Simulation summary

At the r²SCAN+U level, K3Ba2PuO6 [C2/m] shows an E_form of -2.55 eV per atom.
According to r²SCAN, Al6Ge5 [R-3c] has an E_form of 0.05 eV per atom.
According to r²SCAN, Hf5CoZn4 [No. 123] has an E_form of -0.26 eV per atom.
At the r²SCAN+rVV10 level, K2PaPuSe4 [No. 10] shows an E_form of -1.71 eV per atom.